| Crystal | Symmetry | Case | Method | Remark | Result |
|---|---|---|---|---|---|
| Gd-doped tetragonal (P42/nmc) ZrO2 with Gd on 12.5% of cation sites and compensating vacancies on 3.12% of O sites | - | coherent with the (111) plane of the polar phase at +2% biaxial strain, in its own most stable orientation, one SQS supercell (Zr28Gd4O62) | HSE06 on r2SCAN+rVV10 geometries | not checked against measurements; the polar phase is strongly distorted; a more distorted form of the stress-free polar phase is lower; the tetragonal cell is distorted, and is tetragonal only on average; 4f levels left out | highest occupied level relative to that of the polar Pca2_1 film, aligned at the anions -0.08 eV; conduction band minimum relative to that of the polar Pca21 film (aligned at the anions) 0.34 eV |
| pristine Si(001)(2×1) | - | band of the twist of BH2 bonded to Si and Sn (mixed with the bend of SiH bonded to B, two Si and Sn; one mode per cell) at the reacting site after the step BH3(g) → BH2* + H* (at the two atoms of one dimer (bare Si and bare Sn)), cell area 2.4 nm² | r2SCAN+rVV10 | the product may have lower forms | weight of the assigned motion in the band 77 % |
| otherwise H-passivated 3C-SiC(001)-2×1 | - | reaction N2(g) → N2* (addition to dangling bonds; one N atom bonds to each site) at the two atoms of one dimer (bare Si and bare Si), 1.52 nm² surface cell | rev-vdW-DF2//r2SCAN+rVV10 | not checked against measurements | ΔE_rxn from the separated reactants to the product 0.47 eV |
| m-HfO2 | - | complex formed by a zirconium atom occupying a hafnium lattice site and a nitrogen atom occupying an oxygen lattice site, charge 0, spin 1/2, on the O site with 3 Hf at a mean 2.08 Å, about C1 symmetry, nucleus: Hf with 6 O at 2.06 to 2.26 Å and 1 N at 2.11 Å, 2.11 Å from the atom with the most spin | r2SCAN on HSE06 geometries | this charge is never the stable one | spin density integrated over the atom's Voronoi cell 0.003 electrons |
| amorphous In-Zn-O with In:Zn = 1:2 | - | Zn atom (bonded to 4 O; 3.31 Å from the defect) at an O vacancy (charge 0; the missing O was bonded to 1 In and 3 Zn; nearest metals Zn at 1.7 Å, Zn at 1.8 Å, In at 2.2 Å, Zn at 2.7 Å and In at 3.0 Å) | HSE06 on r2SCAN geometries | such values missed their lab check; a learned potential made the glass; it may ionize in a larger cell; includes a lasting rearrangement of the glass | ⁶⁷Zn NQCC (C_Q) 7.6 MHz |
| gas-phase conversion of Al(C2H5)2(NH2) to Al(C2H5)(NH2)2 via protonolysis by NH3 with release of C2H6 | - | - | ωB97M-V//ωB97X-D3(BJ) | - | H(products) − H(reactants) at 298 K -98.0 kJ/mol; Gibbs free energy of the products relative to the reactants at 100 °C and 1 bar -102.2 kJ/mol; Gibbs free energy of the products relative to the reactants at 200 °C and 1 bar -103.9 kJ/mol; Gibbs free energy of the products relative to the reactants at 300 °C and 1 bar -105.6 kJ/mol; Gibbs free energy of the products relative to the reactants at 400 °C and 1 bar -107.4 kJ/mol |
| an extra Co atom in phosphosilicate glass with one P to eight Si | - | charge +1, mean over cells | r2SCAN+rVV10 on r2SCAN geometries | not checked against measurements; the glass is a bond-switching model | diffusion barrier for 10 Å of travel starting at the global-minimum site 1.05 eV |
| a-In–Ga–Zn–O with cation ratio In:Ga:Zn = 3:2:1 | - | O atom (bonded to 3 In; 3.25 Å from the defect) at interstitial H (charge +1; as a hydroxyl; nearest metals Ga at 2.5 Å, In at 2.6 Å, In at 2.8 Å, In at 3.1 Å and In at 3.3 Å) | LAK on r2SCAN geometries | such values missed their lab check; a learned potential made the glass | ¹⁷O quadrupolar coupling constant C_Q 5.29 MHz |
| bixbyite In2O3 | Ia-3, #206 | cobalt atom occupying an indium lattice site, In site, CN = 6 (O), d_avg = 2.18 Å, M = 3 μB (q = +1), 4 μB (q = 0), metastable at q = +1 | hybrid DFT (HSE06) | - | generalized coordinate change ΔQ, charge states +1/0 2.58 amu^½ Å; maximum ionic displacement between the +1 and 0 charge states 0.24 Å |
| amorphous Ga2O3 | - | O atom (bonded to 3 Ga; 3.63 Å from the defect) at an O vacancy (charge 0; the missing O was bonded to 3 Ga; nearest metals Ga at 1.7 Å, Ga at 1.7 Å, Ga at 2.1 Å, Ga at 3.1 Å and Ga at 3.2 Å) | LAK on r2SCAN geometries | such values missed their lab check; a learned potential made the glass | ¹⁷O quadrupolar coupling constant C_Q 4.74 MHz |
| GaP | - | titanium atom occupying a gallium lattice site, charge 0, spin 1/2, about D2 symmetry, nucleus: Ga with 4 P at 2.36 Å, 3.87 Å from the atom with the most spin, mean of 4 alike | hybrid DFT (HSE06) | the isotropic part lacks core polarization | ⁶⁹Ga principal hyperfine coupling constant (smallest in magnitude) 47.9 MHz; gallium-69 hyperfine parameter along the principal axis of second-strongest coupling 48.1 MHz; ⁶⁹Ga principal hyperfine coupling constant (largest in magnitude) 53.5 MHz |
| a-Hf2Si2O5N2 | - | reaction Si-O + H2 → Si-H + H-O of one molecule with one Si-O bond, at one 1.63 Å bond picked for a low product, with the attacked Si bonded to 1 O and 3 N, and the leaving O to 1 Si and 2 Hf at angles of 123° and 126° to the bond | r2SCAN+rVV10 | not checked against measurements; a learned potential made the glass; the search is unsure in glasses with a metal | reactant complex energy with respect to the isolated molecule and the empty glass -0.23 eV |